Computed values

| crystal | case | functional | remark | result |
|---|---|---|---|---|
| amorphous ternary oxide containing gallium and zinc in a mole ratio of 1 to 1 | O atom (bonded to 2 Ga and 1 Zn; 2.84 Å from the defect) at an O vacancy (charge +2; the missing O was bonded to 2 Ga and 1 Zn; nearest metals Zn at 2.7 Å, Ga at 2.7 Å, Ga at 3.1 Å, Zn at 3.7 Å and Ga at 3.8 Å) | HSE06 on r²SCAN geometries | such values missed their lab check; a learned potential made the glass | ¹⁷O quadrupolar coupling constant C_Q 5.21 MHz |
| amorphous multicomponent oxide with In, Ga and Zn cations in a mole ratio of 2:1:1 | O atom (bonded to 3 In and 1 Zn; 2.99 Å from the defect) at interstitial H (charge -1; as H on metal; nearest metals Ga at 1.8 Å, In at 2.1 Å, Zn at 2.6 Å, Zn at 2.7 Å and In at 3.0 Å) | LAK on r²SCAN geometries | such values missed their lab check; a learned potential made the glass; usually not the lowest form at this charge | ¹⁷O quadrupolar coupling constant C_Q -1.81 MHz |
| InGaZnO4 in a low-density amorphous state at 5.24 g/cm³ | O atom (bonded to 2 In and 1 Ga at 1.89 to 2.14 Å), defect-free, quenched sample 1 | r²SCAN with semicore states | such values missed their lab check; a learned potential made the glass | ¹⁷O quadrupolar coupling constant C_Q 4.84 MHz |
| amorphous In-Ga-Zn oxide (In:Ga:Zn = 5:1:6) | O atom (bonded to 4 Zn; 3.29 Å from the defect) at an O vacancy (charge 0; the missing O was bonded to 2 In and 2 Zn; nearest metals In at 1.4 Å, Zn at 2.2 Å, Zn at 2.6 Å, Zn at 2.6 Å and In at 2.7 Å) | LAK on r²SCAN geometries | such values missed their lab check; a learned potential made the glass; the sign means little, as η is near 1 | ¹⁷O quadrupolar coupling constant C_Q -2.70 MHz |
| amorphous In-Ga-Zn oxide (In:Ga:Zn = 2:2:1) | O atom (bonded to 1 In, 1 Ga and 1 Zn at 1.87 to 2.02 Å), defect-free, quenched sample 4 | LAK on r²SCAN geometries | such values missed their lab check; a learned potential made the glass | ¹⁷O quadrupolar coupling constant C_Q 5.13 MHz |
| amorphous multicomponent oxide with In, Ga and Zn cations in a mole ratio of 3:1:2 | O atom (bonded to 2 In and 1 Zn; 3.96 Å from the defect) at an O vacancy holding one H (charge +1; as H on metal; the missing O was bonded to 2 In and 2 Zn; nearest metals Zn at 1.9 Å, In at 2.1 Å, In at 2.9 Å, Zn at 3.1 Å and Ga at 3.1 Å) | r2SCAN meta-GGA | such values missed their lab check; a learned potential made the glass | ¹⁷O quadrupolar coupling constant C_Q 4.36 MHz; asymmetry ηQ of the quadrupole coupling tensor 0.34 |
| amorphous In-Ga oxide (In:Ga = 3:1) | O atom (bonded to 4 In; 3.43 Å from the defect) at an O vacancy (charge +2; the missing O was bonded to 3 In and 1 Ga; nearest metals Ga at 1.9 Å, In at 2.3 Å, In at 2.5 Å, In at 2.5 Å and In at 3.4 Å) | LAK on r²SCAN geometries | such values missed their lab check; a learned potential made the glass; includes a lasting rearrangement of the glass | ¹⁷O quadrupolar coupling constant C_Q 2.66 MHz |
| amorphous multicomponent oxide with In, Ga and Zn cations in a mole ratio of 3:2:1 | O atom (bonded to 3 In and 1 Zn; 3.87 Å from the defect) at interstitial H (charge +1; as a hydroxyl; nearest metals In at 2.6 Å, Ga at 2.6 Å, In at 2.8 Å, In at 3.1 Å and In at 3.1 Å) | HSE06 on r²SCAN geometries | such values missed their lab check; a learned potential made the glass; includes a lasting rearrangement of the glass | ¹⁷O quadrupolar coupling constant C_Q 1.96 MHz |
| amorphous multicomponent oxide with In, Ga and Zn cations in a mole ratio of 3:1:1 | O atom (bonded to 2 In and 1 Zn; 2.70 Å from the defect) at an O vacancy holding two H (charge 0; as two H on metals; the missing O was bonded to 3 In and 1 Ga; nearest metals Ga at 1.8 Å, In at 2.3 Å, In at 2.7 Å, In at 2.7 Å and In at 3.4 Å) | r2SCAN meta-GGA | such values missed their lab check; a learned potential made the glass | ¹⁷O quadrupolar coupling constant C_Q 6.00 MHz; asymmetry ηQ of the quadrupole coupling tensor 0.14 |
| amorphous ternary oxide containing indium and gallium in a mole ratio of 1 to 1 | O atom (bonded to 1 In and 2 Ga; 2.62 Å from the defect) at interstitial H (charge -1; as a hydroxyl; nearest metals Ga at 2.5 Å, Ga at 2.5 Å, Ga at 2.5 Å, In at 2.5 Å and Ga at 3.1 Å) | LAK on r²SCAN geometries | such values missed their lab check; a learned potential made the glass; metals trap two of the electrons, and in HSE06 such forms are almost never as stable as charge +1; includes a lasting rearrangement of the glass | ¹⁷O quadrupolar coupling constant C_Q 2.97 MHz |
| amorphous multicomponent oxide with In, Ga and Zn cations in a mole ratio of 4:2:3 | O atom (bonded to 4 In; 3.80 Å from the defect) at an O vacancy holding one H (charge -1; as H on metal; the missing O was bonded to 3 In and 1 Zn; nearest metals In at 1.9 Å, In at 2.2 Å, In at 2.2 Å, In at 2.4 Å and Zn at 2.9 Å) | r2SCAN meta-GGA | such values missed their lab check; a learned potential made the glass; it may ionize in a larger cell; metals trap two of the electrons, and in HSE06 such forms are almost never as stable as charge +1 | ¹⁷O quadrupolar coupling constant C_Q 1.76 MHz; asymmetry ηQ of the quadrupole coupling tensor 0.36 |
| amorphous ternary oxide containing gallium and zinc in a mole ratio of 1 to 5 | O atom (bonded to 1 Ga and 3 Zn; 2.72 Å from the defect) at an O vacancy holding one H (charge -1; as H on metal; the missing O was bonded to 2 Ga and 1 Zn; nearest metals Ga at 1.7 Å, Zn at 1.8 Å, Ga at 2.5 Å, Zn at 3.1 Å and Zn at 3.3 Å) | LAK on r²SCAN geometries | such values missed their lab check; a learned potential made the glass; metals trap two of the electrons, and in HSE06 such forms are almost never as stable as charge +1; the sign means little, as η is near 1 | ¹⁷O quadrupolar coupling constant C_Q -2.26 MHz |
| amorphous ternary oxide containing gallium and zinc in a mole ratio of 5 to 1 | O atom (bonded to 2 Ga and 1 Zn; 3.15 Å from the defect) at an O vacancy (charge +2; the missing O was bonded to 3 Ga; nearest metals Ga at 2.3 Å, Ga at 2.3 Å, Ga at 2.6 Å, Ga at 2.8 Å and Ga at 3.5 Å) | LAK on r²SCAN geometries | such values missed their lab check; a learned potential made the glass | ¹⁷O quadrupolar coupling constant C_Q 3.85 MHz |
| amorphous multicomponent oxide with In, Ga and Zn cations in a mole ratio of 10:1:1 | O atom (bonded to 3 In and 1 Zn; 2.77 Å from the defect) at an O vacancy holding one H (charge -1; as H on metal; the missing O was bonded to 4 In; nearest metals In at 1.7 Å, In at 1.9 Å, In at 2.2 Å, In at 3.1 Å and In at 3.7 Å) | r2SCAN meta-GGA | such values missed their lab check; a learned potential made the glass; it may ionize in a larger cell; metals trap two of the electrons, and in HSE06 such forms are almost never as stable as charge +1 | ¹⁷O quadrupolar coupling constant C_Q -2.46 MHz; asymmetry ηQ of the quadrupole coupling tensor 0.65 |
| In2O3 in the amorphous state | O atom (bonded to 4 In at 2.15 to 2.28 Å), defect-free, quenched sample 4 | r2SCAN meta-GGA | such values missed their lab check; a learned potential made the glass | ¹⁷O quadrupolar coupling constant C_Q 2.00 MHz; asymmetry ηQ of the quadrupole coupling tensor 0.46 |
| amorphous multicomponent oxide with In, Ga and Zn cations in a mole ratio of 1:3:2 | O atom (bonded to 1 In, 2 Ga and 1 Zn; 2.50 Å from the defect) at an O vacancy (charge +2; the missing O was bonded to 2 In, 1 Ga and 1 Zn; nearest metals Ga at 2.1 Å, In at 2.3 Å, Zn at 2.5 Å, In at 2.7 Å and Ga at 3.6 Å) | HSE06 on r²SCAN geometries | such values missed their lab check; a learned potential made the glass; includes a lasting rearrangement of the glass; the sign means little, as η is near 1 | ¹⁷O quadrupolar coupling constant C_Q 1.25 MHz |
| amorphous multicomponent oxide with In, Ga and Zn cations in a mole ratio of 1:4:1 | O atom (bonded to 1 In, 1 Ga and 1 Zn; 3.64 Å from the defect) at interstitial H (charge +1; as a hydroxyl; nearest metals Ga at 2.4 Å, Ga at 2.6 Å, In at 2.6 Å, Ga at 2.8 Å and Ga at 2.9 Å) | LAK on r²SCAN geometries | such values missed their lab check; a learned potential made the glass; includes a lasting rearrangement of the glass | ¹⁷O quadrupolar coupling constant C_Q 3.63 MHz |
| amorphous In-Ga-Zn oxide (In:Ga:Zn = 1:3:6) | O atom (bonded to 1 In, 1 Ga and 2 Zn at 1.87 to 2.24 Å) (the lower in coupling of 2 such), defect-free, quenched sample 3 | r²SCAN with semicore states | such values missed their lab check; a learned potential made the glass | ¹⁷O quadrupolar coupling constant C_Q -3.48 MHz |
| amorphous ternary oxide containing indium and zinc in a mole ratio of 5 to 1 | O atom (bonded to 3 In; 3.55 Å from the defect) at an O vacancy holding two H (charge +2; as one H on metal and a hydroxyl; the missing O was bonded to 4 In and 1 Zn; nearest metals Zn at 2.0 Å, In at 2.3 Å, In at 2.6 Å, In at 2.7 Å and In at 2.8 Å) | HSE06 on r²SCAN geometries | such values missed their lab check; a learned potential made the glass | ¹⁷O quadrupolar coupling constant C_Q 6.00 MHz |
| amorphous In-Ga-Zn oxide (In:Ga:Zn = 1:2:1) | O atom (bonded to 1 In, 1 Ga and 1 Zn; 2.75 Å from the defect) at interstitial H (charge +1; as a hydroxyl; nearest metals Zn at 2.4 Å, Ga at 2.4 Å, In at 2.4 Å, Ga at 2.8 Å and In at 2.8 Å) | r2SCAN meta-GGA | such values missed their lab check; a learned potential made the glass | ¹⁷O quadrupolar coupling constant C_Q 5.54 MHz; asymmetry ηQ of the quadrupole coupling tensor 0.40 |
| amorphous ternary oxide containing indium and gallium in a mole ratio of 1 to 2 | O atom (bonded to 1 In and 2 Ga; 2.54 Å from the defect) at an O vacancy holding one H (charge -1; as H on metal; the missing O was bonded to 1 In and 3 Ga; nearest metals In at 2.0 Å, Ga at 2.1 Å, Ga at 2.2 Å, Ga at 2.4 Å and Ga at 3.2 Å) | LAK on r²SCAN geometries | such values missed their lab check; a learned potential made the glass; metals trap two of the electrons, and in HSE06 such forms are almost never as stable as charge +1 | ¹⁷O quadrupolar coupling constant C_Q 5.02 MHz |
| Ga2O3 in the amorphous state | O atom (bonded to 3 Ga at 1.88 to 1.92 Å) (the higher in coupling of 2 such), defect-free, quenched sample 2 | LAK on r²SCAN geometries | such values missed their lab check; a learned potential made the glass | ¹⁷O quadrupolar coupling constant C_Q 5.02 MHz |
| amorphous multicomponent oxide with In, Ga and Zn cations in a mole ratio of 4:1:1 | O atom (bonded to 3 In and 1 Zn; 2.86 Å from the defect) at an O vacancy holding one H (charge -1; as H on metal; the missing O was bonded to 2 In and 1 Ga; nearest metals In at 1.7 Å, In at 1.8 Å, In at 2.1 Å, In at 3.0 Å and In at 3.6 Å) | HSE06 on r²SCAN geometries | such values missed their lab check; a learned potential made the glass; it may ionize in a larger cell; metals trap two of the electrons, and in HSE06 such forms are almost never as stable as charge +1 | ¹⁷O quadrupolar coupling constant C_Q 3.14 MHz |
| amorphous ternary oxide containing indium and zinc in a mole ratio of 1 to 3 | O atom (bonded to 4 Zn at 1.91 to 2.14 Å), defect-free, quenched sample 4 | HSE06 on r²SCAN geometries | such values missed their lab check; a learned potential made the glass | ¹⁷O quadrupolar coupling constant C_Q 4.20 MHz |